Simulation summary

At the r²SCAN on r²SCAN+rVV10 geometries level, a surface Ir atom (bonded to 9 Ir, and to Cl of the adsorbate; 1.2 Å below the adsorbate-free surface's top heavy atom) beside intact adsorbed SiMeCl3 on Ir(111), with a quarter layer of O in fcc hollows (2×2) (coverage 0.98 per nm²) (remark: at best metastable, as a reacted form is lower) shows a ground-state Bader charge of Ir of 0.02 e and a final-state Bader charge of Ir, including the core-hole charge of -0.14 e.